First-principles data

With DFT-r2SCAN, we obtain for DyNi4P2 [P42/mnm] an E_form of -0.9 eV atom⁻¹. With DFT-r2SCAN, we obtain for PRuSc [Pnma] an E_form of -1.2 eV atom⁻¹. Calculations on GaI2In [R-3m] with r2SCAN+rVV10 yield an E_form of -0.4 eV atom⁻¹. Calculations on ClI5Na6 [C2/m] with r2SCAN+rVV10 yield an E_form of -1.6 eV atom⁻¹. With DFT-r2SCAN, we obtain for Au3Pd6Zn [P21/m] an E_form of -0.2 eV atom⁻¹. With DFT-r2SCAN, we obtain for Ba2MgZn3Ge4 [P-4m2] an E_form of -0.5 eV atom⁻¹. With DFT-r2SCAN, we obtain for F12K3Zn4 [Im-3m] an E_form of -2.7 eV atom⁻¹. Calculations on GdCu3(OH)6Cl3 [P-3m1] with r2SCAN+U yield an E_form of -1.4 eV atom⁻¹. With DFT-r2SCAN, we obtain for HfIrPd2 [P4/mmm] an E_form of -0.8 eV atom⁻¹. With DFT-r2SCAN, we obtain for AuCu5Pd2 [I4/mmm] an E_form of -0.1 eV atom⁻¹. With DFT-r2SCAN, we obtain for HfNiSi2Zr [C2/m] an E_form of -0.9 eV atom⁻¹. Calculations on Mo2VW2 [C2/m] with DFT-r2SCAN yield an E_form of -0.1 eV atom⁻¹. Calculations on Sn2TaTi5 [P-4m2] with DFT-r2SCAN yield an E_form of -0.3 eV atom⁻¹. With r2SCAN+U, we obtain for CoF5Zn [C2/c] an E_form of -2.3 eV atom⁻¹. Calculations on SSc4SiTe2 [P2/m] with DFT-r2SCAN yield an E_form of -1.4 eV atom⁻¹. With DFT-r2SCAN, we obtain for Fe14IrRu [Cmmm] an E_form of 0.0 eV atom⁻¹. Calculations on Ca3PdZn2 [Pnma] with DFT-r2SCAN yield an E_form of -0.4 eV atom⁻¹. Calculations on CuEu2N2 [I4/mmm] with DFT-r2SCAN yield an E_form of -0.9 eV atom⁻¹. Calculations on CuMoTi6 [I4/mmm] with DFT-r2SCAN yield an E_form of 0.0 eV atom⁻¹. Calculations on HfNi9Si2 [P4/mmm] with DFT-r2SCAN yield an E_form of -0.4 eV atom⁻¹. With r2SCAN+rVV10, we obtain for C23H14N2 [P21] an E_form of 0.0 eV atom⁻¹. Calculations on GaSr6Zn [I4/mmm] with DFT-r2SCAN yield an E_form of -0.2 eV atom⁻¹. With DFT-r2SCAN, we obtain for CsCuLaO3 [C2/m] an E_form of -2.2 eV atom⁻¹. Calculations on Cl8CuMg3 [C2/m] with r2SCAN+rVV10 yield an E_form of -1.9 eV atom⁻¹.